Simulation summary

Q: What does HLE17 give for a sheet of CuSO4 in P21/m (3 layers) (remark: not the ground state)?
A: The valence band maximum below the vacuum level is 9.9 eV.

Task: estimate the DFT-PBEsol result for the (010) facet of Y7Pt2Se2 (yttrium platinum selenide) in Imm2, orthorhombic (7.5 Å film).
Answer: average DOS within approximately ±0.2 eV of the Fermi level 1.169 states/eV per atom

Task: estimate the DFT-PBEsol result for the (0001) facet of CaAu3Zn3 intermetallic in P63/m, hexagonal (10.5 Å film) (remark: doubtful).
Answer: average DOS within approximately ±0.2 eV of the Fermi level 0.339 states/eV per atom

Q: What does DFT-HSE06 give for PtNb2Te6 (platinum niobium telluride) in C2/m, monoclinic (remark: doubtful: it includes the strain energy of another functional's geometry)?
A: The E_form is -0.5 eV per atom.

Task: estimate the DFT-PBEsol result for the (100) facet of VMoRu intermetallic in P4/nmm, tetragonal (4.5 Å film).
Answer: E_surf 3.4 J/m2

Task: estimate the r²SCAN+rVV10 result for the (0001) surface of CsMo3S3 in P63/m (4.4 Å film).
Answer: valence band maximum below the vacuum level 4.2 eV

Task: estimate the HSEsol result for the neutral point defect Vac_C (site 2 of 3) in Ta5NbC6 (tantalum niobium carbide) in P-3m1, trigonal (48-atom cell).
Answer: average DOS within approximately ±0.4 eV of the Fermi level 0.279 states/eV per atom

Task: estimate the DFT-r2SCAN result for a (10-10) surface slab of Y3PtIn3Sn2 intermetallic (about 13 Å thick (on the ordered crystal's own axes), with Ge for the outermost Sn).
Answer: average DOS within approximately ±0.2 eV of the Fermi level 0.337 states/eV per atom

Task: estimate the DFT-HSE06 result for Hf3Zr3AlBi2 in P-62m.
Answer: average DOS within approximately ±0.4 eV of the Fermi level 0.245 states/eV per atom

Q: What does DFT-r2SCAN give for Hf3PtCu2Zn3 in P-62m?
A: The theoretical energy gap is 0.0 eV.

Task: estimate the DFT (LDA) result for Pb2FeBiO6 (lead iron bismuth oxide) in C2/m, monoclinic (remark: not the ground state; doubtful: it includes the strain energy of another functional's geometry).
Answer: E_form -1.4 eV per atom

Q: What does DFT-r2SCAN give for a neutral Mg vacancy in Li2MgMnF6 in R3 (40-atom cell)?
A: The net μ_spin per cell is 18 Bohr magnetons and the highest spin moment of any atom is 4.394 Bohr magnetons.

Q: What does vdW-DF-C09 give for MnNi6Zn intermetallic in P-6m2, hexagonal?
A: The average DOS within approximately ±0.4 eV of the Fermi level is 1.185 states/eV per atom, the electron spin polarization in an energy window around E_F is -9.18 % and the highest spin moment of any atom is 2.818 Bohr magnetons.

Task: estimate the DFT-HSE06 result for the neutral point defect Vac_Cd (next to 3 S and 1 Te) in Cd2STe in Pmn21, orthorhombic (32-atom cell).
Answer: theoretical largest energy gap near the Fermi level 1.421 eV and theoretical gap between the highest occupied and lowest unoccupied levels 0.000 eV

Q: What does DFT-r2SCAN give for As substituting for Al (site 2 of 3) in WAl5 in P6322 (1 in 40) (remark: doubtful)?
A: The ΔE_sub is 1.0 eV.

Q: What does PET-OMat-S+D3(BJ) (machine-learned potential) give for W3Se5Te in Cm, monoclinic?
A: The E_form is -0.5 eV per atom.

Q: What does DFT-r2SCAN give for the (100) facet of PtAg2 intermetallic in P2/m, monoclinic (13.8 Å film)?
A: The avg. NN distance r_NN is 2.787 Å, the film thickness t from the outermost nuclear positions is 11.96 Å and the minimum distance between any two atoms is 2.708 Å.

Q: What does DFT-r2SCAN give for the neutral point defect Vac_Mg (next to 6 Mg and 8 Rh) in Mg3TiRh4 intermetallic in R-3m, rhombohedral (32-atom cell)?
A: The average DOS within approximately ±0.4 eV of the Fermi level is 0.432 states/eV per atom.

Task: estimate the DFT-r2SCAN result for the neutral point defect Vac_Ag (site 2 of 2) in AgH2SO5 in P-1, triclinic (36-atom cell).
Answer: theoretical gap between the highest occupied and lowest unoccupied levels 0.280 eV

Task: estimate the DFT-HSE06 result for the (110) facet of LaScGa2 intermetallic in Fm-3m, cubic (7.5 Å film).
Answer: average DOS within approximately ±0.2 eV of the Fermi level 0.894 states/eV per atom

Q: What does DFT-PBEsol give for the point defect Pd_Au (site 2 of 5) in TiAu9 intermetallic in C2/m, monoclinic (1 in 27)?
A: The average DOS within approximately ±0.4 eV of the Fermi level is 0.475 states/eV per atom.

Task: estimate the DFT-HSE06 result for the point defect Mn_Co in WMoIr3Co3 intermetallic in P-6m2, hexagonal (1 in 9).
Answer: average DOS within approximately ±0.4 eV of the Fermi level 0.306 states/eV per atom, electron spin polarization in an energy window around E_F 11.27 %, net μ_spin per cell 16.36 Bohr magnetons and highest spin moment of any atom 3.959 Bohr magnetons

Q: What does DFT (LDA) give for a two-dimensional crystal of BiSb3S3Te3 in Pm, monoclinic (1 layer) (remark: doubtful)?
A: The electron affinity is 4.7 eV.

Task: estimate the DFT-r2SCAN result for the (100) surface of Pd7SnGe2 in I4/mmm (8.0 Å film).
Answer: avg. NN distance r_NN 2.524 Å, film thickness t from the outermost nuclear positions 6.282 Å and minimum distance between any two atoms 2.459 Å